Computed values

1. RbNaZnS2 [C2/c], (001) surface, 10.6 Å film: hybrid DFT (HSE06) E_vac − E_CBM 1.91 eV
2. tetragonal SrCaO2 (110) surface [P4/mmm, no. 123], 17.4 Å film: r²SCAN+D3(BJ)-ATM E_vac − E_CBM 0.74 eV
3. hexagonal NaGeP (11-20) surface [P6_3mc, no. 186], 5.4 Å film: DFT (r2SCAN) E_vac − E_CBM 2.89 eV
4. tetragonal Ba2CoN2 (001) surface [I4/mmm, no. 139], 6.3 Å film: DFT (r2SCAN) (remark: doubtful) E_vac − E_CBM 1.49 eV
5. monoclinic YbH2O2Cl (010) surface [P2_1/m, no. 11], 7.0 Å film: DFT (r2SCAN) (remark: 4f levels left out) E_vac − E_CBM 2.24 eV
6. hexagonal RbK2Bi (11-20) surface [P-6m2, no. 187], 15.4 Å film: DFT (r2SCAN) E_vac − E_CBM 2.53 eV
7. fluorite cerium(IV) oxide (111) surface, 9.3 Å film: r²SCAN-L E_vac − E_CBM 4.35 eV; vs measured: CeO2 (Fm-3m): electron affinity 4 eV (from conduction band minimum versus vacuum)
8. LaAt3, point defect Br_At (2-fold site) in a sheet, 1 in 24: DFT (PBEsol) E_vac − E_CBM 3.65 eV
9. rhombohedral CsPbAs (010) surface [R3m, no. 160], 10.9 Å film: HISS E_vac − E_CBM 2.32 eV
10. orthorhombic SrMgSn (001) surface [Pnma, no. 62], 4.4 Å film: PBEsol+D3(BJ) E_vac − E_CBM 1.05 eV
11. rhombohedral SrTl2O2 [R-3m, no. 166], nanosheet, 1 layer: r²SCAN+D3(BJ) E_vac − E_CBM 2.67 eV
12. chalcopyrite CdSnSb2 (110) surface, 13.8 Å film: hybrid DFT (HSE06) E_vac − E_CBM 4.22 eV
13. β-lead(IV) oxide (110) surface, 10.6 Å film: mTASK E_vac − E_CBM 6.77 eV
14. cubic Sr2OsH6 (110) surface [Fm-3m, no. 225], 5.3 Å film: r²SCAN+SOC E_vac − E_CBM 1.48 eV
15. orthorhombic DySBr [Pmmn, no. 59], nanosheet, 1 layer: rVV10 E_vac − E_CBM 6.34 eV
16. rhombohedral MgCdTe2 (11-20) surface [R3m, no. 160], 4.6 Å film: DFT (r2SCAN) E_vac − E_CBM 3.05 eV